Simulation summary

Calculations on a-Ru80N20 (melt-quenched) with PBEsol (remark: a learned potential made the glass) yield a typical distance from N to the nearest N of 2.78 Å, a typical distance from N to the nearest Ru of 1.95 Å and a typical distance from Ru to the nearest Ru of 2.54 Å.
Calculations on a random distribution of interstitial nitrogen in metallic rhodium (Fm-3m, no. 225) (2.9 per 100 lattice sites) with PBEsol yield a typical distance from N to the nearest N of 4.56 Å, a typical distance from N to the nearest Rh of 1.98 Å and a typical distance from Rh to the nearest Rh of 2.63 Å.
With PBEsol, we obtain for vacancies created by randomly removing N atoms in tantalum heminitride (P-3m1, no. 164) (6.1 per 100 lattice sites, or 18% of the N sites) (remark: a cell changed shape, which a film might not allow) a typical distance from N to the nearest N of 3.01 Å, a typical distance from N to the nearest Ta of 2.13 Å and a typical distance from Ta to the nearest Ta of 2.88 Å.